Simulation summary

With HSE06 ΔSCF on r2SCAN geometries, we obtain for a Ga atom (with a share of the trapped electrons; neighbours O at 1.89, 1.90 and 1.97 Å; nearest metal Zn at 2.56 Å; 1.52 Å from the defect) at an O vacancy (charge 0; the missing O was bonded to 1 Ga and 2 Zn; nearest metals Ga at 1.5 Å, Zn at 1.8 Å, Zn at 2.1 Å, Ga at 2.8 Å and Ga at 3.3 Å) in amorphous Ga-Zn-O with Ga:Zn = 1:1 (remark: not checked against measurements; a learned potential made the glass) a Ga 2p core-level binding energy shift relative to the Ga average in the defect-free film of -0.31 eV.
With HSE06 ΔSCF on r2SCAN geometries, we obtain for a Ga atom (neighbours O at 1.85, 1.93, 2.02 and 2.14 Å; H at 1.60 Å; nearest metal Zn at 2.77 Å; 1.6 Å from the defect) at an O vacancy with one H 3.7 Å away (charge -1; as H on metal; the missing O was bonded to 1 Ga and 3 Zn; the metals nearest to the vacant site are Ga at 1.3 Å, Ga at 1.7 Å, Zn at 2.3 Å, Zn at 3.3 Å and Zn at 3.4 Å) in a-In–Ga–Zn–O with cation ratio In:Ga:Zn = 1:3:6 (remark: not checked against measurements; a learned potential made the glass; metals trap two of the electrons, and in HSE06 such forms are almost never as stable as charge +1; without the cell's charged background, about 0.2 eV higher per unit of positive charge) a Ga 2p core-level binding energy shift relative to the Ga average in the defect-free film of 0.08 eV.
Calculations on a Ga atom (neighbours O at 1.87, 1.88, 1.90 and 1.92 Å; nearest metal Ga at 2.94 Å; 2.16 Å from the defect) at an O vacancy (charge +2; the missing O was bonded to 3 Ga; nearest metals Ga at 1.9 Å, Ga at 2.2 Å, Ga at 2.3 Å, Ga at 3.0 Å and Ga at 3.5 Å) in amorphous Ga-Zn-O with Ga:Zn = 5:1 with LAK ΔSCF on r2SCAN geometries (remark: not checked against measurements; a learned potential made the glass; without the cell's charged background, about 0.2 eV higher per unit of positive charge) yield a Ga 2p core-level binding energy shift relative to the Ga average in the defect-free film of 0.56 eV.
With LAK ΔSCF on r2SCAN geometries, we obtain for a Ga atom (neighbours O at 1.80, 1.87 and 1.90 Å; H at 1.60 Å; nearest metal Ga at 2.83 Å; 1.6 Å from the defect) at an O vacancy holding one H (charge +1; as H on metal; the missing O was bonded to 2 Ga and 2 Zn; nearest metals Ga at 1.7 Å, Ga at 2.2 Å, Zn at 2.5 Å, Zn at 2.5 Å and Zn at 2.9 Å) in amorphous Ga-Zn oxide (Ga:Zn = 2:1) (remark: not checked against measurements; a learned potential made the glass; without the cell's charged background, about 0.2 eV higher per unit of positive charge) a Ga 2p core-level binding energy shift relative to the Ga average in the defect-free film of 0.14 eV.
Calculations on a Ga atom (with a share of the trapped electrons; neighbours O at 1.88, 1.89, 2.12 and 2.14 Å; nearest metal In at 2.71 Å; 1.95 Å from the defect) at an O vacancy (charge 0; the missing O was bonded to 2 In and 2 Ga; nearest metals In at 1.9 Å, Ga at 1.9 Å, Ga at 2.4 Å, In at 2.4 Å and In at 3.6 Å) in a-In–Ga–Zn–O with cation ratio In:Ga:Zn = 2:3:1 with r2SCAN ΔSCF (remark: not checked against measurements; a learned potential made the glass) yield a Ga 2p core-level binding energy shift relative to the Ga average in the defect-free film of -0.26 eV.
With HSE06 ΔSCF on r2SCAN geometries, we obtain for a Ga atom (neighbours O at 1.83, 1.84, 1.91 and 1.97 Å; nearest metal Ga at 3.17 Å; 2.04 Å from the defect) at an O vacancy (charge +2; the missing O was bonded to 3 In and 1 Ga; nearest metals Ga at 2.0 Å, In at 2.3 Å, In at 2.7 Å, In at 2.8 Å and In at 3.1 Å) in amorphous In-Ga-O with In:Ga = 3:1 (remark: not checked against measurements; a learned potential made the glass; without the cell's charged background, about 0.2 eV higher per unit of positive charge) a Ga 2p core-level binding energy shift relative to the Ga average in the defect-free film of 0.58 eV.
With HSE06 ΔSCF on r2SCAN geometries, we obtain for the metal atom (of those within 4 Å) whose 1s level changes most at interstitial H (charge +1) in amorphous In-Ga-O with In:Ga = 1:1 (remark: not checked against measurements; a learned potential made the glass; without the cell's charged background, about 0.2 eV higher per unit of positive charge; some sites include a lasting rearrangement of the glass) a mean Ga 2p core-level binding-energy shift over 13 Ga sites (relative to the Ga mean in the defect-free film) of 0.32 eV, a minimum Ga 2p core-level binding-energy shift over 13 Ga sites (relative to the Ga mean in the defect-free film) of -0.19 eV, a Ga 2p chemical shift with respect to the average Ga 2p binding energy in the defect-free film, highest of 13 sites where that atom is gallium of 0.76 eV, a Ga 2p BE shift vs. the defect-free film's Ga mean (average of the 8 sites with 4 O as bonded neighbors) of 0.44 eV, a Ga 2p BE shift vs. the defect-free film's Ga mean (average of the 5 sites with 5 O as bonded neighbors) of 0.12 eV and a mean In 3d core-level binding-energy shift over 19 In sites (relative to the In mean in the defect-free film) of 0.32 eV.
Calculations on a Ga atom (bonded to 4 O at 1.82 to 1.86 Å; 2.9 Å from the defect's centre; 0.5 Å into the amorphous InGaZn4O7 from the interface) at interstitial O (charge 0; 0.3 Å into the amorphous Al2O3 from the interface) in a stack of amorphous Al2O3/amorphous InGaZn4O7 heterostructure with PBEsol ΔSCF on HSE06 geometries (remark: atoms' shifts narrowly missed their lab check; one small model of the interface) yield a ΔBE(Ga 2p) vs. the interior mean of defect-free amorphous InGaZn4O7 of 0.38 eV, an initial-state term of the Ga 2p XPS chemical shift, measured from the mean peak position within the amorphous InGaZn4O7 layer of the model without the defect of 0.21 eV and a total minus initial-state Ga 2p BE shift, both measured from the mean line inside the amorphous InGaZn4O7 with the defect absent of 0.17 eV.